According to r²SCAN, As substituting for Si at the Σ9 (221)[1-10] symmetric tilt grain boundary in fluorite CoSi2 (substituting on the most open Si site, one solute atom per 1.27 nm²) (remark: not checked against measurements) has a segregation energy from substitutional solution in the CoSi2 bulk (negative when the solute is bound) of -0.17 eV.
At the PBE0-D3(BJ)/SMD//B3LYP-D4 level, Si–Si bond rupture on H₂O attack in aqueous medium (silicon represented by the cluster Si(SiH3)2F–SiH3) (microsolvated by 3 additional waters, in pure water, associative channel) (remark: this method missed its lab check; in ωB97M-V/SMD it lies below a neighboring minimum, so is no barrier from that side) shows a free energy of TS1 with respect to the isolated reactants at 25 °C (Si–O formation with 2 H transfers) of 68.4 kJ/mol.
According to rev-vdW-DF2, RuSi(110) (CsCl type, Ru/Si-terminated): cyclo[C(CH2CH3)(SiCl2)CHCHCHCH]* → cyclo[C(CH2CH3)(SiCl)CHCHCHCH]* + Cl* (remark: not checked against measurements) has a ΔE_rxn (species adsorbed separately) of 0.31 eV.
At the one-shot HSE06 on r2SCAN+rVV10 orbitals and geometries level, a free-standing (111) film of 8 cation layers cut from polar orthorhombic (Pca21) Hf0.5Zr0.5O2 (polar axis c, Hf and Zr in alternate planes, with 4 H2O taken up on each face and 1 × (H⁺ taken off on the positive face and H⁺ added on the negative face) per 45 Å² cell) (remark: this method missed its lab check; some molecules are loosely bound and turn easily; sensitive to the arrangement of H; the k-mesh can miss a band edge) shows an IP (bulk VBM, P⁺ surface) of 7.12 eV and a bulk-based ionization potential (IP) of the negative polar face of 5.86 eV.
According to r2SCAN+rVV10, wurtzite Al0.67Sc0.33N with Ga on 16.7% of the cation sites ((0001) film at +3% biaxial strain, one quasi-random Al24Sc16Ga8N48 cell) has a mean Z* of N normal to the c axis of -2.78 e and an average Born effective charge of N, ∥ c of -3.04 e.
At the RPBE level, one Ru adatom on pseudomorphic 2 ML Ru/Ir(111) (remark: not checked against measurements; the added element's arrangement is assumed) shows an Ea for hopping along the fast-diffusion direction of 0.589 eV.
According to r2SCAN with half a core hole, an O atom (neighbours Ga at 1.87 Å (which has 4 O), In at 2.20 Å (5 O), In at 2.26 Å (3 O), In at 2.43 Å (6 O); 3.08 Å from the defect) at an O vacancy (charge 0; the missing O was bonded to 2 In and 1 Zn; nearest metals In at 1.3 Å, In at 2.2 Å, Zn at 2.8 Å, Ga at 3.2 Å and In at 3.5 Å) in amorphous InGaZnO_x (In/Ga/Zn molar ratio 3/1/1) (1 eV broadening applied, energy calibrant: measured ZnO peak) (remark: such values missed their lab check; a learned potential made the glass; includes a lasting rearrangement of the glass) has a leading-edge position of the O K-edge XAS at σ_abs = 0.25 Mb of 531.63 eV, an E_centroid (O K-edge XAS, 528–548 eV) of 538.11 eV, an O K-edge XANES peak energy (peak 1 of 3) of 534.2 eV, a position of the 2nd of 3 oxygen K-edge absorption peaks of 536.3 eV and an O K-edge photoabsorption peak location (no. 3 of 3) of 542.2 eV.
At the DD-r2SCAN level, Fe on Hf's site in monoclinic HfO2 [P21/c] (net spin 5 μB at charge +1 and 4 μB at charge 0) (remark: the spin is unsure; a lower electronic state was found; such values missed their lab check) shows a vertical emission energy for radiative electron capture at charge state +1 of 4.07 eV.
According to RPBE on rescaled r2SCAN geometries, a suspended 0.62 nm diameter [111]-oriented nanowire of zirconium(III) nitride [Fm-3m] (20 atoms per unit cell, composition Zr10N10) (remark: not checked against measurements) has a formation energy per atom relative to the parent bulk crystal at 0 K of 1.095 eV per atom and a surface excess energy based on nominal area at 0 K of 2.23 J m-2.
At the HSE level, a copper-for-carbon substitution (CuC) in zinc blende carborundum (q = +3, Cu displaced from the lattice site on relaxation, similar to a vacancy–interstitial complex) (remark: from a small supercell, whose images affect the defect strongly) shows a Cu–C distance for the 3 nearest C atoms among the neighbors of Cu and of its initial site of 2.12 Å, a Cu–C stretching force constant for the 3 nearest C atoms among the neighbors of Cu and of its initial site of 4.1 eV/Å², a Cu–Si distance for the 3 nearest Si atoms among the neighbors of Cu and of its initial site of 2.19 Å, a Cu–Si stretching force constant for the 3 nearest Si atoms among the neighbors of Cu and of its initial site of 8.6 eV/Å², a Cu–Si distance (4th nearest Si among the neighbors of Cu and of its original site) of 3.40 Å and a Cu–Si bond-stretching force constant (4th closest Si atom among the neighbours of Cu and of its original site) of -0.6 eV/Å².
At the RPBE-D3//r2SCAN+rVV10 level, MeOH adsorbed on amorphous InGaZnO4 with 6.9 OH per nm² (coverage 0.86 per nm², reacted: split into CH3O (on Ga) and H (on O), 1 O-H bond opened) (remark: not checked against measurements; one small patch, and a learned potential made the glass; the surface is metastable, as it has a lower form; other products may be lower) shows a reactive chemisorption energy, gas-phase reference (negative = exothermic) of -1.15 eV.
According to r2SCAN+rVV10, the etch step *NbOF + *F → NbOF2(g) (the Nb is an adatom, and takes F from the terrace) on Nb(110) with 3.3 F per nm² on its terrace (1.23 nm² cell) (remark: not checked against measurements; its electronic state is in doubt; the product is barely a minimum) has a ΔEr for forming the adsorbed products, before they desorb of 0.61 eV.